Computed values

compound  space group  case  functional  result
LaIr2PdAl4 (10-10) surface  R-3m, no. 166  4.9 Å thick  r²SCAN  mean nearest-neighbor separation 2.508 Å; vertical distance between the film's topmost and bottommost nuclei 5.027 Å; shortest interatomic distance 2.390 Å
Ti2WMoC4  C2/m  (010) surface, 4.6 Å film  r²SCAN  mean nearest-neighbor separation 2.091 Å; vertical distance between the film's topmost and bottommost nuclei 3.164 Å; shortest interatomic distance 2.034 Å
La5CoAu2 (010) surface  Pbam, no. 55  12.4 Å thick  r²SCAN  mean nearest-neighbor separation 2.881 Å; vertical distance between the film's topmost and bottommost nuclei 11.44 Å; shortest interatomic distance 2.686 Å
Rb3As2 (110) surface  C2/c, no. 15  12.6 Å thick  r²SCAN  mean nearest-neighbor separation 3.056 Å; vertical distance between the film's topmost and bottommost nuclei 10.63 Å; shortest interatomic distance 2.373 Å
CaVAs2O8  C2/m  (100) surface, 8.0 Å film  GGA-PBEsol  mean nearest-neighbor separation 1.730 Å; vertical distance between the film's topmost and bottommost nuclei 7.700 Å; shortest interatomic distance 1.584 Å
Sc6Ru5Co  Immm  (001) surface, 20.0 Å film  r²SCAN  mean nearest-neighbor separation 2.717 Å; vertical distance between the film's topmost and bottommost nuclei 17.89 Å; shortest interatomic distance 2.673 Å
PtPd6Ag2 (100) surface  C2/m, no. 12  12.4 Å thick  r²SCAN  mean nearest-neighbor separation 2.727 Å; vertical distance between the film's topmost and bottommost nuclei 11.33 Å; shortest interatomic distance 2.665 Å
Y2Ni2Se (11-20) surface  R-3m, no. 166  7.8 Å thick  r²SCAN  mean nearest-neighbor separation 2.571 Å; vertical distance between the film's topmost and bottommost nuclei 6.030 Å; shortest interatomic distance 2.258 Å
MnRhTe  -  (110) film, about 11 Å thick (on the ordered crystal's own axes), with Fe for the outermost Mn  GGA-PBEsol  mean nearest-neighbor separation 2.548 Å; thickness between the outermost atoms 8.818 Å; shortest interatomic distance between a substituted site and the remainder of the film 2.509 Å
Mg3PtAl3Ge2  P-62m  (10-10) surface, 17.5 Å film  r²SCAN  mean nearest-neighbor separation 2.618 Å; vertical distance between the film's topmost and bottommost nuclei 16.08 Å; shortest interatomic distance 2.515 Å
Hf3Al2  P42/mnm  (100) surface, 11.2 Å film  r²SCAN  mean nearest-neighbor separation 2.761 Å; vertical distance between the film's topmost and bottommost nuclei 10.26 Å; shortest interatomic distance 2.597 Å
ErFe2Si2 (100) surface  I4/mmm, no. 139  3.9 Å thick  GGA-PBEsol  mean nearest-neighbor separation 2.393 Å; vertical distance between the film's topmost and bottommost nuclei 2.584 Å; shortest interatomic distance 2.315 Å
Rb2NaRhBr6  -  thin film exposing the (10-10) face, approximately 13 Å thick, indexed in the ordered unit cell, with Cs on the outermost Rb sites  GGA-PBEsol  mean nearest-neighbor separation 2.730 Å; thickness between the outermost atoms 10.44 Å; shortest interatomic distance between a substituted site and the remainder of the film 3.536 Å
Ca5Pd4Au (101) surface  P4/mmm, no. 123  13.7 Å thick  r²SCAN  mean nearest-neighbor separation 2.925 Å; vertical distance between the film's topmost and bottommost nuclei 13.00 Å; shortest interatomic distance 2.793 Å
LiSbS (010) surface  P21/m, no. 11  6.5 Å thick  r²SCAN  mean nearest-neighbor separation 2.418 Å; vertical distance between the film's topmost and bottommost nuclei 4.421 Å; shortest interatomic distance 2.396 Å
ordered SnS1.2Se0.8  C2/m, no. 12  isolated sheet, layer count 2  HSE06+D3  mean nearest-neighbor separation 2.591 Å; thickness between the outermost atoms 9.434 Å; average interlayer distance d 6.240 Å
Hf4CN (010) surface  Cmmm, no. 65  7.5 Å thick  r²SCAN  mean nearest-neighbor separation 2.219 Å; vertical distance between the film's topmost and bottommost nuclei 6.608 Å; shortest interatomic distance 2.180 Å
CsSnBi (10-10) surface  P63mc, no. 186  7.9 Å thick  r²SCAN  mean nearest-neighbor separation 3.272 Å; vertical distance between the film's topmost and bottommost nuclei 7.500 Å; shortest interatomic distance 2.921 Å
Co3Ni2 (10-11) surface  R-3m, no. 166  8.5 Å thick  r²SCAN  mean nearest-neighbor separation 2.400 Å; vertical distance between the film's topmost and bottommost nuclei 7.850 Å; shortest interatomic distance 2.371 Å
ScPdCu (100) surface  Cmcm, no. 63  4.2 Å thick  r²SCAN  mean nearest-neighbor separation 2.602 Å; vertical distance between the film's topmost and bottommost nuclei 2.358 Å; shortest interatomic distance 2.556 Å
PoSbBr  P3m1  sheet, 2 layers  r²SCAN+D3(BJ)  mean nearest-neighbor separation 3.035 Å; thickness between the outermost atoms 10.17 Å; average interlayer distance d 6.612 Å
NiAgCu4  P-3m1  (10-10) surface, 4.5 Å film  r²SCAN  mean nearest-neighbor separation 2.442 Å; vertical distance between the film's topmost and bottommost nuclei 4.113 Å; shortest interatomic distance 2.330 Å
RbLaS2  R-3m  (11-20) surface, 8.5 Å film  HSE  mean nearest-neighbor separation 2.899 Å; vertical distance between the film's topmost and bottommost nuclei 6.688 Å; shortest interatomic distance 2.718 Å
SrMg2Ag  Cmcm  (001) surface, 4.2 Å film  r²SCAN  mean nearest-neighbor separation 2.898 Å; vertical distance between the film's topmost and bottommost nuclei 2.952 Å; shortest interatomic distance 2.790 Å